At the rev-vdW-DF2 level, Mo(CH2CHCH2)Cp(CO)2 adsorbed on Mo(110) precovered with 1.1 (Cp) per nm² (1.75 nm² cell) (remark: it may split as it lands) shows a nearest-neighbour distance from adsorbate Mo to surface Mo of 2.63 Å, a shortest C–Mo bond length between adsorbate and surface of 2.09 Å, a shortest H–Mo bond length between adsorbate and surface of 2.07 Å, a shortest O–Mo bond length between adsorbate and surface of 2.08 Å, an intra-adsorbate C–H bond length of 1.16 Å and a longest intra-adsorbate Mo-C bond length of 2.62 Å.